* GeSe, sheet, +1.5% biaxial strain in its plane: PBEsol ionization energy 4.5 eV
* BiAs<sub>2</sub>SbSe<sub>3</sub>Te<sub>3</sub>, 2D slab: HSE06@PBE (remark: doubtful) ionization energy 5.4 eV
* HfSnSSe3, sheet, +1.5% biaxial strain in its plane: PBE (remark: doubtful) ionization energy 5.9 eV
* GeBiSbTe₄, 2D slab: WC (remark: doubtful) ionization energy 5.3 eV
* BSb, sheet: r2SCAN+D3(BJ) ionization energy 4.7 eV
* GaS, sheet: PBE ionization energy 6.3 eV
* GeSSe, 2D slab: r2SCAN+rVV10 ionization energy 5.9 eV
* ordered GaTe<sub>0.5</sub>Se<sub>0.5</sub>, 2D slab, +1.5% uniaxial strain along the shortest lattice vector: PBEsol (remark: doubtful) ionization energy 5.6 eV
* chromium bromide CrBr<sub>3</sub>, 2D slab: LDA ionization energy 6.3 eV
* NiClBr, 2D slab: PBEsol (remark: doubtful) ionization energy 5.7 eV
* GeSb<sub>2</sub>Te<sub>4</sub>, 2D slab: MS2 (remark: doubtful) ionization energy 4.6 eV
* As<sub>2</sub>Te<sub>2</sub>Se, 2D slab: HSE06 ionization energy 5.3 eV